Calculated properties

When a neutral niobium antisite on the tellurium site (site 4 of 8) in MoW2NbTe8 in P3m1, trigonal (pure-element reservoirs, 36-atom supercell) is calculated with DFT-r2SCAN (remark: doubtful: it includes the strain energy of another functional's geometry), the formation energy E_f is 2.9 eV.
We ran TM on a KGeO6I(11-20) slab in P312, trigonal (10.1-Å-thick slab) and found that its valence band maximum below the vacuum level is 6.6 eV.
When silicon-site gallium in barium metasilicate in P2_12_12_1, orthorhombic (site fraction 1/8) is calculated with DD-RSH-CAM (remark: doubtful), the calculated widest gap in the density of states around EF is 5.195 eV.
When gold-site zinc in A15 AuTa3 (site fraction 1/8) is calculated with r²SCAN+rVV10, the DOS within ~0.4 eV of EF is 0.985 states/eV per atom.
We ran DFT-PBEsol on a Mo2W3V3(100) slab in Immm, orthorhombic (4.6-Å-thick slab) and found that its surface energy per unit area is 3.7 J/m².
We ran DFT-PBEsol on a neutral nickel vacancy (next to 4 Fe, 4 Ni and 4 Pt) in Ni3Pt3Fe2 in I4_122, tetragonal (calculated in a cell of 32 atoms) and found that its DOS within ~0.4 eV of EF is 0.932 states/eV per atom, its spin polarization around the Fermi energy is -49.67 %, its net μ_spin per cell is 36.85 μB and its maximum local spin moment is 3.123 μB.
We ran SCAN+rVV10 on CdZn3S4 in Pm, monoclinic (remark: doubtful: it includes the strain energy of another functional's geometry) and found that its mixing enthalpy with respect to R3m CdS and R3m ZnS is 19.48 meV/atom.
We ran MACE-MPA-0 (machine-learned potential) on Rh3MgCa2 in P6_3/mmc, hexagonal and found that its elastic stiffness coefficient c44 is 21.75 GPa, its Poisson's ratio (Voigt–Reuss–Hill average) is 0.338, its isotropic aggregate VP is 4.558 km/s, its transverse acoustic velocity vT in polycrystalline form is 2.255 km/s and its Debye characteristic temperature from elastic data is 282.1 K.
When a Bi2In3Ba2(100) slab in C2/m, monoclinic (17.3-Å-thick slab) is calculated with DFT-PBEsol, the average nearest-neighbor distance is 3.203 Å, the separation of the film's two opposite outermost atomic planes is 15.06 Å and the minimum atomic pair distance r_min is 2.945 Å.
We ran r²SCAN+rVV10 on indium-site magnesium in SnInSb in P3m1, trigonal (site fraction 1/9) (remark: doubtful: it includes the strain energy of another functional's geometry) and found that its ΔE_sub is -0.2 eV.
When C substituting for B in Ta5GaB2 in Fmmm (1 in 8) is calculated with rev-vdW-DF2 (remark: doubtful: it includes the strain energy of another functional's geometry), the ΔE_sub is 0.7 eV.
When Ni3MnS4 in P-43m, cubic is calculated with PBEsol+DMFT, the largest lasting magnetic moment of any d shell in the paramagnetic regime is 0.126 μB and the largest instantaneous d-shell moment m_inst is 1.992 μB.
When yttrium-site hafnium in AlCo2YC in Cmcm, orthorhombic (site fraction 1/6) is calculated with PET-OMAD-S (machine-learned potential), the ΔE_sub is 0.3 eV.
We ran DFT (LDA) on iridium-site ruthenium in GaIrFeTi in F-43m, cubic (site fraction 1/8) (remark: doubtful: it includes the strain energy of another functional's geometry) and found that its ΔE_sub is 0.4 eV.
When BAl4PSb4 in Cm, monoclinic is calculated with DFT-r2SCAN, the DOS within ~0.4 eV of EF is 0.034 states/eV per atom.
We ran AM05 on Ca2MgPt4Al3 in P-4m2 and found that its DOS within ~0.4 eV of EF is 0.443 states/eV per atom.